Computed values

crystal & case & functional & remark & segregation energy from the fifth atomic layer to the top atomic layer (a site that bears an adatom) (negative if favourable) [eV] & segregation energy from the fifth atomic layer to the third atomic layer (negative if favourable) [eV] \\
\hline
H-covered 2×2 AlN(0001) with adsorbed N adatoms & neutral B atom on Al's site, lateral cell area of 1.00 nm² & rev-vdW-DF2//r²SCAN+rVV10 & r2SCAN+rVV10 missed its lab check; includes a rearrangement of the surface; the dopant has lost some of that site's bonds & 0.07 & -0.30 \\